| Crystal | Case | Theory | Remark | Result |
|---|---|---|---|---|
| the aqueous equilibrium [Zn(C2H8N2)(H2O)4]²⁺ ⇌ [Zn(C2H8N2)(OH)(H2O)2]⁺ + H2O + H⁺ | ligand, in any protonation state: ethylenediamine | ωB97M-V/SMD//B3LYP-D4 with no outer waters and a literature proton hydration energy | this method missed its lab check; the method's mean absolute error on like measurements is 4.1 log units | pKa (25 °C) 6.8; standard Gibbs energy of reaction (ΔrG°) at 25 °C 38.5 kJ/mol |
| the aqueous equilibrium C10H18N2O8²⁺ ⇌ C10H17N2O8⁺ + H⁺ | ligand, in any protonation state: ethylenediaminetetraacetate | r2SCAN-D4/SMD//B3LYP-D4 with no outer waters and a literature proton hydration energy | the same calculation in ωB97M-V/SMD missed its lab check; the method's mean absolute error on like measurements is 3.4 log units | pKa (25 °C) -4.0 |
| aqueous equilibrium HCl ⇌ Cl⁻ + H⁺ | - | DLPNO-CCSD(T)/CBS//B3LYP-D4 plus ωB97M-V/SMD solvation with no outer waters and a literature proton hydration energy | the same calculation in ωB97M-V/SMD missed its lab check; the method's mean absolute error on like measurements is 3.2 log units | pKa (25 °C) 1.1 |
| [MoO₂Cl(OH)(H₂O)₂](aq) ⇌ [MoO₃Cl]⁻(aq) + 2 H₂O + H⁺(aq) | - | ωB97M-V/SMD//B3LYP-D4 with no outer waters and a literature proton hydration energy | this method missed its lab check; the method's mean absolute error on like measurements is 4.1 log units | pKa (25 °C) -4.5; standard Gibbs energy of reaction (ΔrG°) at 25 °C -26.0 kJ/mol |